Formula  Case  Method  Remark  ⁷¹Ga quadrupole coupling constant (C_Q) [MHz]  Electric-field-gradient (EFG) asymmetry η
amorphous InGaZnO4 (cooled at 3 K/ps)  Ga atom (bonded to 5 O at 1.85 to 2.12 Å), defect-free, quenched sample 5  r2SCAN  such values missed their lab check; a learned potential made the glass  -8.6  0.74
amorphous In-Ga-Zn-O (In:Ga:Zn = 1:3:2)  Ga atom (bonded to 4 O; 3.49 Å from the defect) at an O vacancy holding two H (charge +2; as one H on metal and a hydroxyl; the missing O was bonded to 1 In, 1 Ga and 2 Zn; nearest metals Ga at 1.7 Å, Zn at 2.1 Å, Zn at 2.3 Å, In at 2.8 Å and Ga at 3.5 Å)  r2SCAN  such values missed their lab check; a learned potential made the glass; the sign means little, as η is near 1  -13.4  0.99